Crystal, Symmetry, Case, Method, Remark, Result
Ruddlesden-Popper Sr5Ti4O13 with 1 Al for Ti and 1 Nb for Ti in 2 formula units, -, "lowest arrangement found, stress-free, space group C2, the ideal Ruddlesden-Popper cell's axes a ≤ b, single domain at 0 K and fixed strain", LDA, the same calculation in r2SCAN+rVV10 missed its lab check, b-axis large-signal dielectric constant κ for a ±1 MV/cm field swing 96.5; b-axis polarization induced by an electric field of 1 MV/cm 8.46 μC/cm2; b-axis energy storage density (ESD) at 1 MV/cm 3.85 J/cm³
Ga7AlAs8, F-43m, "chromium dopant on a gallium site, an ordered alloy, on the 4a site with 4 As neighbours at a mean 2.46 Å", DD-RSH-CAM, this charge state isn't settled, "shortest Cr–As bond length, q = +1 2.48 Å; off-center displacement of Cr (charge state +1) 0.11 Å; shortest Cr–As bond length, q = 0 2.47 Å; off-center displacement of Cr (charge state 0) 0.04 Å; shortest Cr–As bond length, q = -1 2.49 Å; off-center displacement of Cr (charge state -1) 0.04 Å"
amorphous InGaZnO_x (In/Ga/Zn molar ratio 4/1/1), -, "O atom (bonded to 2 In, 1 Ga and 1 Zn; 3.08 Å from the defect) at an O vacancy with one H 3.7 Å away (charge -1; as H on metal; the missing O was bonded to 4 In; the metals nearest to the vacant site are Ga at 1.7 Å, In at 1.7 Å, In at 1.8 Å, In at 3.2 Å and Zn at 3.6 Å)", r2SCAN, "not checked against measurements; a learned potential made the glass; it may ionize in a larger cell; metals trap two of the electrons, and in HSE06 such forms are almost never as stable as charge +1; without the cell's charged background, about 0.2 eV higher per unit of positive charge; with the core hole its sign may differ", initial-state oxygen 1s core-electron binding energy minus its mean value in the film without defects 0.24 eV; change in the atom's initial-state O 1s binding energy on introducing the defect -0.11 eV
amorphous HfO2 with 6.7 OH per nm², -, "C atom (bonded to 2 H and 2 C; one of 2 alike) of intact adsorbed butanal, coverage 0.84 per nm²", HSE06 ΔSCF on r2SCAN+rVV10 geometries, "not checked against measurements; one small patch, and a learned potential made the glass; a bond of the surface opens", "core-level C 1s binding-energy shift (relative to C bonded to 2 H and 2 C in gaseous butanal, a mean over 2 such atoms) -1.57 eV"